DFT results

* ScPbIO6 [P312]: DFT (PBEsol) lowest optical phonon frequency at Γ (imaginary shown as negative) 73.74 cm-1, relative permittivity εr (electronic contribution, averaged over directions) 4.709, direction-averaged n(0) 2.170
* Ga5SiTe4 [I4/m]: PET-OMat-S (machine-learned potential) lowest optical phonon frequency at Γ (imaginary shown as negative) -35.95 cm-1
* CaLiSb2 [I4/mmm]: PET-OMAD-S (machine-learned potential) (remark: doubtful: it relaxed to a cell whose proportions differ from the given one's by over 8%) lowest optical phonon frequency at Γ (imaginary shown as negative) -25.56 cm-1
* Rb2NaP [P63/mmc]: SevenNet-0 (machine-learned potential) lowest optical phonon frequency at Γ (imaginary shown as negative) 46.59 cm-1
* Ba2MgSO6 [Fm-3m]: SevenNet-0 (machine-learned potential) lowest optical phonon frequency at Γ (imaginary shown as negative) -333.6 cm-1
* Sc2CoGa2 [Amm2]: MACE-MPA-0 (machine-learned potential) lowest optical phonon frequency at Γ (imaginary shown as negative) 83.64 cm-1
* Cl [Cmce], under 3 GPa: r²SCAN+D3(BJ) lowest optical phonon frequency at Γ (imaginary shown as negative) 65.34 cm-1
* ordered GaTe0.25Se0.5S0.25 [P3m1]: SevenNet-l3i5+D3(BJ) (machine-learned potential) lowest optical phonon frequency at Γ (imaginary shown as negative) 15.24 cm-1
* NpS2 [P4/nmm]: MACE-MPA-0 (machine-learned potential) lowest optical phonon frequency at Γ (imaginary shown as negative) 58.56 cm-1
* ordered Sn0.375Ge0.625Te [Cm]: PET-MAD-S 1.6 (machine-learned potential) lowest optical phonon frequency at Γ (imaginary shown as negative) 25.57 cm-1
* FeCo3N [Pm-3m]: DFT (PBEsol) lowest optical phonon frequency at Γ (imaginary shown as negative) 124.4 cm-1
* ZrTe2 [P-3m1]: r2SCAN meta-GGA lowest optical phonon frequency at Γ (imaginary shown as negative) 101.8 cm-1